| compound | space group | system | method | remark | result |
|---|---|---|---|---|---|
| rhombohedral Ce6IrO12 | R-3 | - | PBEsol+SOC | - | total magnetic moment per atom 0.14 μB/atom |
| Hf2LiGa | Fm-3m | - | GGA-PBEsol | - | formation energy from the elements -0.14 eV per atom |
| tetragonal NaIn3Sb2Te2 | P-4m2 | - | optB86b-vdW | - | formation energy from the elements -0.28 eV per atom |
| trigonal CaOsRuO6 | P312 | using the SrOsRuO6 cell parameters | r²SCAN | doubtful | total magnetic moment per atom 0.00 μB/atom |
| rhombohedral As2SSe2 | R-3m | - | LDA | - | elastic stiffness constant C33 46.08 GPa; elastic stiffness constant C44 23.50 GPa; polycrystalline Poisson's ratio ν (Hill average) 0.231; polycrystalline longitudinal sound velocity 4.074 km s⁻¹; v_t (polycrystal) 2.411 km s⁻¹; elastic Debye temperature θ_D 288.5 K |
| rhombohedral NaGaIn2Cl6 | R-3 | - | GGA-PBEsol | - | calculated E_g (direct) 2.709 eV |
| SrBaSi | P42/mmc | - | GGA-PBEsol | - | polycrystalline shear modulus in the Voigt-Reuss-Hill approximation 12.58 GPa; VRH Young's modulus 32.37 GPa; elastic stiffness constant C11 41.80 GPa; elastic stiffness constant C12 23.14 GPa; elastic stiffness constant C13 11.77 GPa; elastic stiffness constant C33 51.08 GPa |
| Ta2Co | I4/mcm | - | r²SCAN | - | minimum optical phonon frequency ω_min at the Γ point (imaginary modes negative) 90.03 cm-1 |